[PBEsol] CsCl-type ScCd: volume = 21.2 Å³ per atom
[PET-OMAD-S (machine-learned potential)] LuCu2Si2 in No. 139: volume = 14.8 Å³ per atom